compound & symmetry & functional & result \\
\hline
ordered Mg$_{1.5}$Zn$_{0.5}$Cu & #123 & r2SCAN & absolute value of the nuclear quadrupole coupling constant of zinc 1.19 MHz; highest-frequency Zn NQR line 0.356 MHz \\
ZnGa$_{2}$Bi$_{2}$ & #127 & r2SCAN & absolute value of the nuclear quadrupole coupling constant of gallium 16.2 MHz; highest-frequency Ga NQR line 8.49 MHz; EFG V$_{zz}$ (Bi) -12.3 ×10²¹ V/m²; Bi-site field-gradient asymmetry parameter 0.03; absolute value of the nuclear quadrupole coupling constant of bismuth 125 MHz; highest-frequency Bi NQR line 20.9 MHz \\
RbCuPuTe$_{2}$Se & #11 & r²SCAN+rVV10 & absolute value of the nuclear quadrupole coupling constant of copper 12.0 MHz; highest-frequency Cu NQR line 6.30 MHz; EFG V$_{zz}$ (Se) -0.85 ×10²¹ V/m²; Se-site field-gradient asymmetry parameter 0.87 \\
Ca$_{2}$N$_{2}$I & #15 & r2SCAN & absolute value of the nuclear quadrupole coupling constant of nitrogen 3.53 MHz; highest-frequency N NQR line 2.76 MHz; EFG V$_{zz}$ (I) 16.7 ×10²¹ V/m²; I-site field-gradient asymmetry parameter 0.41; absolute value of the nuclear quadrupole coupling constant of iodine 278 MHz; highest-frequency I NQR line 80.7 MHz \\
La$_{6}$SbAs$_{2}$S$_{3}$ & #12 & r²SCAN+rVV10 & absolute value of the nuclear quadrupole coupling constant of arsenic 9.95 MHz; highest-frequency As NQR line 4.99 MHz \\
C$_{12}$H$_{6}$N$_{2}$O$_{2}$S$_{2}$ & #14 & r²SCAN+rVV10 & absolute value of the nuclear quadrupole coupling constant of nitrogen 3.40 MHz; highest-frequency N NQR line 2.87 MHz; EFG V$_{zz}$ (S) 17.2 ×10²¹ V/m²; S-site field-gradient asymmetry parameter 0.52; absolute value of the nuclear quadrupole coupling constant of sulfur 28.9 MHz; highest-frequency S NQR line 15.1 MHz \\
Mn$_{2}$Pt$_{5}$Cu & #139 & r2SCAN & absolute value of the nuclear quadrupole coupling constant of copper 9.22 MHz; highest-frequency Cu NQR line 4.61 MHz \\
C$_{10}$H$_{8}$CdN$_{2}$O$_{2}$S$_{2}$ & #14 & r²SCAN+rVV10 & absolute value of the nuclear quadrupole coupling constant of sulfur 32.9 MHz; highest-frequency S NQR line 17.0 MHz \\
C$_{14}$H$_{15}$BrN$_{2}$O & #4 & r²SCAN+rVV10 & absolute value of the nuclear quadrupole coupling constant of bromine 551 MHz; highest-frequency Br NQR line 276 MHz \\
Ba(OH)I & Pnma & r²SCAN+rVV10 & absolute value of the nuclear quadrupole coupling constant of oxygen 8.29 MHz; highest-frequency O NQR line 2.49 MHz; EFG V$_{zz}$ (H) 4.52 ×10²¹ V/m²; H-site field-gradient asymmetry parameter 0.00; absolute value of the nuclear quadrupole coupling constant of hydrogen 0.312 MHz; highest-frequency H NQR line 0.235 MHz \\
Ca$_{2}$N$_{2}$At & #15 & r2SCAN & absolute value of the nuclear quadrupole coupling constant of nitrogen 3.42 MHz; highest-frequency N NQR line 2.64 MHz; EFG V$_{zz}$ (At) 39.4 ×10²¹ V/m²; At-site field-gradient asymmetry parameter 0.48 \\
KZnSbTe$_{3}$ & #11 & r²SCAN+rVV10 & absolute value of the nuclear quadrupole coupling constant of zinc 3.27 MHz; highest-frequency Zn NQR line 0.967 MHz; EFG V$_{zz}$ (Sb) -5.60 ×10²¹ V/m²; Sb-site field-gradient asymmetry parameter 0.27; absolute value of the nuclear quadrupole coupling constant of antimony 73.5 MHz; highest-frequency Sb NQR line 21.7 MHz \\
Rb$_{3}$La$_{3}$PaSe$_{8}$ & #166 & r²SCAN+rVV10 & absolute value of the nuclear quadrupole coupling constant of lanthanum 28.5 MHz; highest-frequency La NQR line 6.08 MHz \\
PdCu & R-3m & r2SCAN & absolute value of the nuclear quadrupole coupling constant of copper 9.20 MHz; highest-frequency Cu NQR line 4.60 MHz \\
Ag$_{2}$(SH)Cl & #99 & r²SCAN+rVV10 & absolute value of the nuclear quadrupole coupling constant of chlorine 7.25 MHz; highest-frequency Cl NQR line 3.62 MHz \\
Ca$_{2}$MgNi$_{3}$Ge$_{4}$ & #115 & r2SCAN & absolute value of the nuclear quadrupole coupling constant of magnesium 0.232 MHz; highest-frequency Mg NQR line 0.069 MHz \\